compound  symmetry  system  functional  result
MgScZr₂C  No. 123  Mn_{Mg}, site fraction 1/8  r²SCAN+rVV10  density of states within about 0.4 eV of the Fermi level 0.595 states/eV per atom; spin polarisation near the Fermi level -3.03 %; net spin moment of the cell 3.727 μB; largest spin moment on one atom 4.427 μB
Rh₃Pt  No. 139  neutral Oᵢ, 32-atom simulation cell  r²SCAN+D3(BJ)  density of states within about 0.4 eV of the Fermi level 1.344 states/eV per atom
1T-platinum ditelluride  -  Na_{Pt}, site fraction 1/9  MS1  density of states within about 0.4 eV of the Fermi level 0.448 states/eV per atom
CoAl3  P63/mmc  -  GGA-PBEsol  density of states within about 0.4 eV of the Fermi level 0.231 states/eV per atom
Ti₂IrSi₂  No. 12  Ru_{Ir}, site fraction 1/6  vdW-DF3-opt1  density of states within about 0.4 eV of the Fermi level 0.649 states/eV per atom
D022 MoNi₃  -  neutral Mo_{Ni} (site 1 of 2), 36-atom simulation cell  HSE06 hybrid DFT  density of states within about 0.4 eV of the Fermi level 0.539 states/eV per atom
HfVS₂Se₂  -  two-dimensional crystal  GGA-PBEsol  density of states within about 0.4 eV of the Fermi level 0.508 states/eV per atom; spin polarisation near the Fermi level 62.87 %; largest spin moment on one atom 1.023 μB
Ti₃AlN₂  No. 194  Bi_{Ti} (6-fold site), site fraction 1/24  r2SCAN meta-GGA  density of states within about 0.4 eV of the Fermi level 0.466 states/eV per atom